First-principles data

crystal	symmetry	system	functional	net spin moment of the cell [μB]
RuBa2H6	Fm-3m, No. 225	V_Ru⁰ center, cell size N_atoms = 36	BLYP	2